Simulation summary

## Ge5SSe2Te2 (space group R3m)
SevenNet-0 (machine-learned potential) results
softest optical mode frequency at q = 0 (negative if unstable): 19.82 cm⁻¹

## rhombohedral In3Ga2P4As (space group R3m)
PBE results
softest optical mode frequency at q = 0 (negative if unstable): 39.54 cm⁻¹